Calculated properties

## (111) surface of silicon with every outermost atom terminated by a single chlorine atom, etch step (*Si)3SiCl + H2O(g) → (*Si)3Si(OH) + HCl(g) (H2O replacing Cl), 1.15 nm² slab model
HSE06-D3(BJ)//r2SCAN+rVV10 with a CCSD(T) cluster correction results
remark: not checked against measurements
adsorption energy before reaction (negative if bound): -0.10 eV
reaction energy (from the separated reactants to the separated products): 0.14 eV
reaction energy (from the separated reactants to the adsorbed products, before desorption): -0.11 eV
desorption energy of the gaseous product: 0.24 eV

## bare amorphous Al2O3, etch step *AlF2 + HF(g) → *AlF2-F + H (on 1 O), where F is shared with Al (HF splitting its H-F bond; once the site has reacted with 2 HF), at a site with one Al that starts bonded to F at 1.67, F at 1.75, O at 1.87, O at 1.89 and O at 1.94 Å, 1.11 nm² cell
r2SCAN+rVV10 results
remark: one patch of a glass that a learned potential made
highest occupied level of the slab (before the step, relative to vacuum): -8.03 eV
lowest unoccupied level of the slab (before the step, relative to vacuum): -3.64 eV

## ZnInGaO<sub>4</sub> (space group #160), Fe at the In position, chemically ordered model, uncharged defect, 5 unpaired e⁻
PBEsol (partly with r2SCAN force constants) + T-matrix results
remark: not checked against measurements; leaves out scattering by the defect's spin or reorientation; the real, disordered material conducts heat much less well
lowest resonant phonon-scattering frequency (sharp or broad, from the scattering phase shifts): 3.0 THz

## CH<sub>3</sub>CH(CH<sub>3</sub>)OH* → CH<sub>3</sub>CH(CH<sub>2</sub>)OH* + H* on Ir(111) precovered with 1.9 hfac nm⁻², 1.61 nm² cell, hfac: hexafluoroacetylacetonate
RPBE//rev-vdW-DF2 results
remark: the reactant is unbound in this method, so this means little
activation barrier from the adsorbed reactant: 0.78 eV

## wurtzite-type Al<sub>0.86</sub>B<sub>0.14</sub>N(0001) layer contacted on both sides by grounded WSi<sub>2</sub>(110) electrodes, 8 cation planes thick, ordered alloy with zigzag chains of the rarer cation, tetragonal WSi2 strained to fit the film, single domain
PBEsol with a finer k-mesh on r2SCAN+rVV10 geometries results
remark: the same calculation in r2SCAN+rVV10 missed its lab check; an interface reacted; includes any change in the interface's bonding
change in the electron barrier on polarization switching (pointing away from the electrode minus toward it): 0.48 eV

## CHCHNH<sub>2</sub>(a) → CHCHNH(a) + H(a) on CoSi<sub>2</sub>(110)-Co/Si
rev-vdW-DF2 results
remark: this method missed its lab check
activation barrier from the adsorbed reactant: 0.96 eV

## monoclinic ZrO2 (space group P21/c), Al on Zr's site next to a vacancy of O, charge +2, spin 1/2, on the O site with 3 Zr at a mean 2.09 Å, about C1 symmetry, nucleus: Zr with 7 O at 2.04 to 2.30 Å, 4.35 Å from the atom with the most spin
DD-PBE0 on HSE06 geometries results
remark: the isotropic part lacks core polarization
axial ⁹¹Zr hyperfine coupling b (A∥ = a + 2b): -1.83 MHz

## amorphous In-Ga-Zn oxide (In:Ga:Zn = 2:1:3), H atom (neighbours Zn at 1.62 Å (which has 3 O), In at 1.84 Å (4 O); nearest O at 2.44 and 2.70 Å) at an O vacancy with one H 2.9 Å away (charge 0; as H on metal; the missing O was bonded to 3 In; the metals nearest to the vacant site are In at 2.1 Å, In at 2.5 Å, In at 2.6 Å, Ga at 2.7 Å and Ga at 3.1 Å)
LAK on r2SCAN geometries results
remark: not checked against measurements; a learned potential made the glass; the structure isn't a minimum in HSE06; it may ionize in a larger cell; this form is never the stable one in HSE06
isotropic ¹H hyperfine coupling: 31.6 MHz
principal ¹H hyperfine value (smallest in size): 29.8 MHz
principal ¹H hyperfine value (middle in size): 30.1 MHz
principal ¹H hyperfine value (largest in size): 34.8 MHz

## grain-boundary diffusion of S in the fcc Rh Σ5 (001) twist boundary
DFT (PBEsol) results
remark: the same calculation in r2SCAN missed its lab check
energy of the substitutional S above the most stable state of S there: 0.00 eV
energy of the pair of substitutional S and a vacancy on Rh sites above the most stable state of S there: 0.83 eV
energy of the S interstitial or interstitialcy above the most stable state of S there: 0.09 eV

## hydroxylated monoclinic HfO<sub>2</sub>(-111) surface (2.3 terminal OH/nm², 2.3 bridging OH/nm²), P atom (bonded to 3 Cl) of intact adsorbed PCl3, surface concentration Γ = 0.76 nm⁻²
r2SCAN ΔSCF on r2SCAN+rVV10 geometries results
remark: its lab check passed, but had no case like this; at best metastable, as a reacted form is lower; less sure, as electrons probably drifted into a level that the hole pulls down
core-level P 2p3/2 binding energy (from the vacuum level of the adsorbate-free surface, calibrated to one measured line): 138.83 eV

## reactant complex of the gas-phase protolysis Sc(Me-amd)Cp2 + HCl → Sc(Me-amd)CpCl + CpH, singlet; Me-amd: N,N'-dimethylacetamidinate
ωB97X-D3(BJ) results
entropy at 298 K and 1 bar relative to the separated reactants: -160.1 J/(mol K)
total Hirshfeld charge on the first reactant's atoms: 0.12 e

## α-quartz GeO<sub>2</sub>, pair made of the O vacancy and Al at the Ge position, minimum-energy configuration at every charge state
DFT (r2SCAN) results
remark: not checked against measurements
relaxation volume (charge 0): 2.2 Å³

## atomic S on the Si-terminated MnP-type RhSi(011) surface, a, b, c labelled so that b < a < c, 1.3 S atoms per square nanometre, lowest-energy site
rev-vdW-DF2 results
height of S above the clean surface's top atoms: 1.29 Å
distance from S to the nearest Si: 2.16 Å
distance from S to the nearest Rh: 2.43 Å
Bader charge of S: -0.75 e

## palladium interstitial in amorphous Si<sub>3</sub>N<sub>4</sub>, q = -1 e, Fermi level in mid-gap, arithmetic mean over the global-minimum sites of the cells
HSE06 on r2SCAN geometries results
remark: not checked against measurements; a learned potential made the glass; the guest binds to a flaw of the glass in some cells; charge or spin leaves the guest in some cells; the glass settled further in some cells
solution energy (against a free Pd atom): -1.30 eV

## the reaction SiHCl3* → SiHCl2* + Cl* on Co/Si-terminated CoSi(100) precovered with 8.5 Cl per nm², 1.17 nm² cell
optB88-vdW//rev-vdW-DF2 results
remark: the same calculation in rev-vdW-DF2 missed its lab check on clean surfaces' barriers; the surface itself rearranges; the saddle has no imaginary mode on a rigid slab; the layer rearranges into a higher form than its reference, and a lower one may exist
activation barrier from the adsorbed reactant: 3.14 eV

## w-AlN, Co at the Al position, total magnetization (μB): 4 for q = 0, 3 for q = -1
HISS results
remark: such values missed their lab check
relaxation energy (charge 0, from the geometry of charge -1): 0.73 eV
Huang Rhys factor (charge 0, from the geometry of charge -1): 8.3
effective phonon energy (charge 0, along the 0/-1 configuration coordinate): 81 meV
relaxation energy (charge -1, from the geometry of charge 0): 0.73 eV
Huang Rhys factor (charge -1, from the geometry of charge 0): 8.6
effective phonon energy (charge -1, along the 0/-1 configuration coordinate): 78 meV